Calculated properties

Compound  System  Functional  Remark  Result
F-terminated amorphous HfO2 (6.7 F nm⁻²)  tricarbonyl(trimethylenemethane)ruthenium adsorbed, 1.19 nm² cell  transition-state theory on r2SCAN+rVV10  not checked against measurements; one patch of a glass that a learned potential made; the slab has a lower form  Arrhenius desorption activation energy of the intact molecule at 250 °C 0.97 eV; log10 of the prefactor of molecular desorption in s⁻¹ at 250 °C 17.7; log10 of the molecular desorption rate constant in s⁻¹ at 150 °C 6.1; log10 of the molecular desorption rate constant in s⁻¹ at 250 °C 8.4; log10 of the molecular desorption rate constant in s⁻¹ at 350 °C 9.8; log10 of the molecular desorption rate constant in s⁻¹ at 450 °C 10.9
bare W(110)  HfCl4 adsorbed on a full inhibitor layer of aniline (bound by aniline → C6H6N* + ½ H2; 2.7 per nm²), less one molecule per cell,, 1.48 nm² cell, gas at 10 Pa  transition-state theory on rev-vdW-DF2//r2SCAN+rVV10  not checked against measurements; with estimated vibrations  log10 θ_eq of the intact molecule at 250 °C, neglecting reactions 0.0
bare TiN(100) slab  reaction [C6H6N]* + ZrCl4 → Cl* + [C6H6N]ZrCl3 at a full inhibitor layer of aniline (bound by aniline → C6H6N* + ½ H2; 4.5 per nm²), 1.78 nm² cell, gas at 10 Pa  transition-state theory on rev-vdW-DF2//r2SCAN+rVV10  not checked against measurements; from a constrained structure, not a true saddle; in the adsorbed product the ligand only bridges to the surface; the constraint may raise the top; with estimated vibrations  log k_b (base 10, backward reaction, s⁻¹) at 250 °C 7.5
α-cristobalite SiO2(101) with 4.9 single silanols per nm²  tricarbonyl(trimethylenemethane)ruthenium adsorbed on a full inhibitor layer of (dimethylamino)trimethylsilane (bound by SiMe3(NMe2) + H* → SiC3H9* + C2H7N; 2.5 per nm²), less one molecule per cell,, 1.63 nm² cell, gas at 10 Pa  transition-state theory on ωB97M-V//r2SCAN+rVV10  not checked against measurements; with estimated vibrations  log10 θ_eq of the intact molecule at 250 °C, neglecting reactions -6.8
bare (0001) face of ruthenium  reaction Ru(tmm)(CO)3 → Ru(tmm)(CO)2* + CO* (Ru(tmm)(CO)3 = tricarbonyl(trimethylenemethane)ruthenium) at a full inhibitor layer of butyl(dimethylamino)dimethylsilane (bound by SiMe2(nBu)(NMe2) → SiC8H20N* + ½ H2; 1.9 per nm²), less one molecule per cell,, 1.57 nm² cell  rev-vdW-DF2//r2SCAN+rVV10  not checked against measurements  ΔE‡ relative to the separated reactants -3.18 eV; energy barrier with respect to the adsorbed state 0.13 eV; shift of the transition-state energy by the inhibitor, inhibited less uninhibited surface, each at its best site 0.15 eV; ΔE_rxn (separated reactants → adsorbed products) -3.22 eV